Crystal	Space group	Case	Functional	Remark	Result
Fr4Au4Se3S	No. 44	-	PET-MAD-S 1.6 (machine-learned potential)	doubtful: it relaxed to a cell whose proportions differ from the given one's by over 8%	volume 38 Å³ per atom
Mg4ZnS2TeSe2	No. 8	-	MACE-MPA-0 (machine-learned potential)	-	transverse speed of sound in a polycrystal 2.347 km/s; elastic Debye temperature 263.9 K
SrAg5	No. 191	biaxially strained by +3% in the (11-20) plane, cell otherwise fixed	HSE06	without LO-TO splitting	highest zone-center phonon 152 cm⁻¹
NbTaW2Si2	No. 42	in the HfTaW2Si2 lattice	r²SCAN	-	lowest optical phonon at the zone centre (negative if imaginary) 90.49 cm⁻¹
B7N4As3	I-4m2	-	r2SCAN+rVV10	-	volume 9 Å³ per atom
Ta3CuAl2	P2/m	-	PBEsol	-	volume 16 Å³ per atom
GaAl2As3	No. 31	-	HSE06	-	theoretical smallest direct gap 2.052 eV
PbInFeF6	No. 156	-	r²SCAN	-	volume 15 Å³ per atom
Pb2Cd2Se3Te	No. 6	-	M06-HF	-	theoretical smallest direct gap 6.414 eV
YCuAl2	No. 63	-	PBEsol	-	lowest optical phonon at the zone centre (negative if imaginary) 101.1 cm⁻¹; electron-phonon coupling constant λ 0.298; electrons' mean free path at 300 K 8.810 nm
ZrIn2Ga	No. 139	at p = 0.5 GPa	r²SCAN	-	lattice constant a 4.100 Å; lattice constant c 9.766 Å; density 7.903 g/cm³; mean distance to the nearest neighbour 2.899 Å; shortest distance from Ga to its first shell of neighbours 2.899 Å; longest distance from Ga to its first shell of neighbours 3.188 Å
MgZnO2	No. 129	biaxially strained by -2% in the (001) plane	r²SCAN	-	energy relative to the unstrained cell 7.618 meV/atom; mean in-plane stress, positive in tension -6.609 GPa
In5AlAs3Bi3	No. 156	under uniaxial strain of -1% in the [11-20] direction	PBEsol	without LO-TO splitting	highest zone-center phonon 334 cm⁻¹
LaMo5	No. 123	-	PBEsol	-	density of states within about 0.2 eV of the Fermi level 1.019 states/eV per atom
MgCdGe2P4	No. 82	-	BEEF-vdW	-	formation energy -0.2 eV per atom
CdPb4SSe4	No. 119	-	PET-OMAD-S (machine-learned potential)	-	volume 35 Å³ per atom